Calculated properties

Q: What does r²SCAN+rVV10 give for polar orthorhombic Hf0.5Zr0.5O2 (No. 29) with 3.12% of the anions replaced by N and 1.56% of the O sites vacant to balance charge (film orientation (001), biaxial strain -2%, alloy model: one Hf16Zr16O61N2 SQS, domain state: single, tensor axes: 1 = long axis, 3 = P direction from the fluorite reference) (remark: not checked against measurements; functionals disagree widely)?
A: The piezoelectric constant d33,f of a clamped film (along its normal) is -1.30 pm/V.

Q: What does TASK on r²SCAN+rVV10 geometries give for a shorted MFM stack of RuAl(110)/o-Hf0.5Zr0.5O2(001) (Pca21)/RuAl(110) (8 cation planes thick, ordered alloy, CsCl-type RuAl strained to fit the film, abrupt single-domain model, polarization counted from cubic fluorite, with 1/2 O added and 1/2 H added for each outermost cation at its top interface, at the bottom electrode) (remark: the same calculation in r2SCAN+rVV10 missed its lab check; includes any change in the interface's bonding)?
A: The change in the electron barrier on polarization switching (pointing away from the electrode minus toward it) is -0.09 eV.

Q: What does HSE06 hybrid DFT give for the chlorine–gallium complex (Cl_C–Ga_Si) in 4H-silicon carbide in P63mc (4H polytype, charge +1, spin 1/2, on the hexagonal site of C and the hexagonal site of Si, about Cs symmetry, nucleus: Si with 4 C at 1.88 to 1.90 Å and 1 Si at 2.63 Å, 2.63 Å from the atom with the most spin, mean of 2 alike)?
A: The net spin on the atom (in its Voronoi cell) is 0.052 electrons, the net s spin on the atom (in its PAW sphere) is 0.003 electrons, the net p spin on the atom (in its PAW sphere) is 0.002 electrons and the net d spin on the atom (in its PAW sphere) is 0.013 electrons.

Task: estimate the DD-PBE0 on HSE06 geometries result for the carbon–titanium complex (C_Si–Ti_Si) in beta-silicon nitride (charge +1, spin 1/2, about C1 symmetry, nucleus: Si with 4 N at 1.72 to 1.73 Å, 1.72 Å from the atom with the most spin, the higher in isotropic coupling's size of 2 such) (remark: the isotropic part lacks core polarization).
Answer: isotropic ²⁹Si hyperfine coupling a 31.9 MHz and axial ²⁹Si hyperfine coupling b (A∥ = a + 2b) 0.55 MHz

Q: What does rev-vdW-DF2//r²SCAN+rVV10 give for the ligand transfer F* + Si(CH3)4 → CH3* + SiF(CH3)3, which hands CH3 to a top Pb atom (originally bonded to 7 F) on β-PbF2(111) (1.35 nm² cell) (remark: r2SCAN+rVV10 missed its lab check on barriers; a lower path may exist; a surface atom is also pulled from its site)?
A: The activation barrier (from the adsorbed state) is 1.88 eV, the transition-state energy (relative to the separated reactants) is 1.62 eV and the overall barrier (largest rise from any state to a later one, desorption included) is 1.88 eV.

Task: estimate the r2SCAN meta-GGA result for an In atom (bonded to 6 O; 3.48 Å from the defect) at interstitial H (charge +1; as a hydroxyl; nearest metals Ga at 2.4 Å, Ga at 2.5 Å, Ga at 3.2 Å, Ga at 3.2 Å and In at 3.5 Å) in amorphous In-Ga-Zn oxide (In:Ga:Zn = 2:3:1) (remark: not checked against measurements; a learned potential made the glass; includes a lasting rearrangement of the glass; without the cell's charged background, about 0.2 eV higher per unit of positive charge; with the core hole its sign may differ).
Answer: initial-state In 1s binding-energy shift (relative to its element's mean in the defect-free film) -0.17 eV and initial-state In 1s binding-energy shift (relative to the same atom without the defect) 0.08 eV

Task: estimate the r²SCAN+rVV10 result for thulium-doped ZrO2 in the polar Pca2_1 phase, Tm on 6.25% of cation sites with compensating V_O on 1.56% of O sites (zero pressure, one Zr30Tm2O63 SQS).
Answer: mean static permittivity (at fixed strain) 25.1, static permittivity along the long axis a (at fixed strain) 21.1, static permittivity along b (at fixed strain) 26.2 and static permittivity along the polar axis c (at fixed strain) 28.0

Q: What does LAK on r²SCAN geometries give for an In atom (bonded to 5 O and 1 H; to 6 O without the defect; 2.00 Å from the defect) at an O vacancy with one H 4.4 Å away (charge -1; as H on metal; the missing O was bonded to 3 In; the metals nearest to the vacant site are In at 1.5 Å, In at 2.2 Å, Ga at 2.5 Å, In at 2.7 Å and In at 3.5 Å) in non-crystalline In–Ga–Zn oxide with [In]:[Ga]:[Zn] = 3:1:2 (remark: such values missed their lab check, which had only other elements; a learned potential made the glass; it may ionize in a larger cell; metals trap two of the electrons, and in HSE06 such forms are almost never as stable as charge +1; includes a lasting rearrangement of the glass)?
A: The quadrupole coupling C_Q of ¹¹⁵In is 144 MHz.

Task: estimate the r2SCAN meta-GGA result for O_i near the interfaces of the HfO2/SiO2/Si(001) stack (0.1 Å into the amorphous SiO2 from interface 2, the first interface of SiO2 with HfO2, bonded to 1 Hf + 1 O + 1 Si at charge 0, bonded to 1 Hf + 1 Si at charge -2, Fermi level at the VBM of Si, against O2 molecules) (remark: one site in one model; the defect moves or rebonds away from this site; its depth differs with its charge; not checked against measurements).
Answer: formation energy (charge -2) -2.57 eV

Q: What does HSE06 on r²SCAN geometries give for an O atom (neighbours Ga at 1.86 Å (which has 4 O), Ga at 1.98 Å (4 O), In at 2.14 Å (6 O); 3.08 Å from the defect) at an O vacancy holding one H (charge 0; as H on metal; the missing O was bonded to 1 In and 2 Ga; nearest metals Ga at 1.7 Å, Ga at 1.9 Å, Ga at 3.0 Å, Ga at 3.2 Å and In at 3.3 Å) in amorphous In-Ga oxide (In:Ga = 1:2) (remark: not checked against measurements; a learned potential made the glass; it may ionize in a larger cell; this form is never the stable one in HSE06)?
A: The isotropic ¹⁷O hyperfine coupling is -88.0 MHz, the principal ¹⁷O hyperfine value (smallest in size) is -74.0 MHz, the principal ¹⁷O hyperfine value (middle in size) is -74.0 MHz and the principal ¹⁷O hyperfine value (largest in size) is -117 MHz.

Task: estimate the r²SCAN-D4/SMD//B3LYP-D4 result for the scission by aqueous OH⁻ of the Ge–N bond in a GeF3-NH2 cluster modeling the oxidized surface of germanium nitride (3 additional explicit water molecules, 1 M etchant, associative mechanism) (remark: this method missed its lab check).
Answer: Gibbs energy of the reactant complex relative to the separated reactants (25 °C) 28.4 kJ/mol, Gibbs energy of the first transition state relative to the separated reactants (Ge-O forms and H transfer, 25 °C) 32.4 kJ/mol, Gibbs energy of the first intermediate relative to the separated reactants (adduct, 25 °C) -96.6 kJ/mol, Gibbs energy of the second intermediate relative to the separated reactants (adduct, 25 °C) -74.2 kJ/mol, Gibbs energy of the third transition state relative to the separated reactants (2 H transfers, 25 °C) -79.8 kJ/mol and Gibbs energy of the third intermediate relative to the separated reactants (adduct, 25 °C) -141.0 kJ/mol

Task: estimate the r²SCAN ΔSCF on r²SCAN+rVV10 geometries result for a surface O atom (bonded to Si, and to P of the adsorbate; 0.4 Å below the adsorbate-free surface's top heavy atom; one of 2 alike) beside the adsorbed product of the step O-H* + O-PCl2* → (O)2PCl* + HCl (earlier: PCl3 binds at O-H and loses Cl as HCl) on amorphous SiO2 bearing 4.1 OH groups per square nanometer (adsorption density 0.69 nm⁻²) (remark: its lab check passed, but had no case like this; one small patch, and a learned potential made the glass; the surface is metastable, as it has a lower form; the product may have lower forms).
Answer: core-level O 1s binding energy (from the vacuum level of the adsorbate-free surface, calibrated to one measured line) 538.65 eV, core-level O 1s binding-energy shift (relative to the substrate's own line) 0.44 eV, initial-state part of the O 1s shift (relative to the substrate's own line) 0.63 eV and final-state (screening) part of the O 1s shift (relative to the substrate's own line) -0.19 eV